According to ωB97M-V/SMD//B3LYP-D4, the intermediate in the aqueous cleavage of the Si-O bond of SiH(CH3)2-OSiH3 (a cluster model of a silylated oxide or low-k film) by water (helped by H3PO4) (3 further explicit waters, etchant at 1 mol/L, associative path; at this point: adduct) has a Wiberg bond order between the central Si and the leaving O of 0.37, a partial charge on the central Si from IAO population analysis of 1.34 e and an intrinsic atomic orbital (IAO) charge of the departing oxygen of -0.85 e. At the ωB97M-V/SMD//B3LYP-D4 level, the second intermediate in the aqueous cleavage of the Si-O bond of Si(OH)2-O in the ring Si(OH)2O(SiH2O)3 (a cluster model of SiO2) by HF (3 further explicit waters, etchant at 1 mol/L, associative path; at this point: adduct) shows a Wiberg bond order between the central Si and the leaving O of 0.64, an intrinsic atomic orbital (IAO) charge of the departing oxygen of -1.00 e and a new-bond Si–F Wiberg index of 0.45. At the ωB97M-V/SMD//B3LYP-D4 level, the intermediate of Si-O bond cleavage by water with H$_{3}$PO$_{4}$ as assisting agent in the SiGe cluster model SiH(GeH$_{3}$)$_{2}$-OH, aqueous phase (3 further explicit waters, etchant at 1 mol/L, associative path; at this point: adduct) shows a Wiberg bond order between the central Si and the leaving O of 0.31, a partial charge on the central Si from IAO population analysis of 0.67 e and an intrinsic atomic orbital (IAO) charge of the departing oxygen of -0.72 e. At the ωB97M-V/SMD//B3LYP-D4 level, the first transition state in the aqueous cleavage of the Si-O bond of Si(OH)3-OH by H3PO4 (2 further explicit waters, etchant at 1 mol/L, associative path; at this point: Si-O forms) shows a Wiberg bond order between the central Si and the leaving O of 0.67, a partial charge on the central Si from IAO population analysis of 1.91 e, an intrinsic atomic orbital (IAO) charge of the departing oxygen of -0.87 e and a forming-bond Si–O Wiberg index of 0.27.